Simulation summary

* Ru segregated at the fcc Cu Σ5 (210)[001] symmetric tilt GB, substituting for Cu, 3.5 solute atoms per nm²: r2SCAN meta-GGA shortest Ru-Cu distance 2.62 Å, Bader charge of the Ru solute -0.11 e, expansion normal to the boundary, relative to the clean one 0.03 Å